Computed values

| Crystal | Space group | System | Method | Remark | Result |
|---|---|---|---|---|---|
| layered perovskite strontium orthotitanate | - | neutral missing O atom (v$_{O}$) | r2SCAN meta-GGA | unsure | change of the net moment by a vacancy 0.00 μB |
| scandium indium aluminum sulfide (Sc$_{7}$In$_{24}$AlS$_{48}$) | R3, No. 146 | - | r²SCANh | - | calculated band gap 2.44 eV |
| Ni2Ga3 | P-3m1 | - | r2SCAN meta-GGA | - | shear modulus 77 GPa; Young's modulus 196 GPa |
| ordered Mg$_{0.6875}$Cd$_{0.25}$Zn$_{0.0625}$Te | I$\bar{4}$2m, No. 121 | - | HSEsol | - | calculated band gap with spin-orbit coupling 2.33 eV; density 4.43 g/cm³; energy above competing phases 5 meV/atom |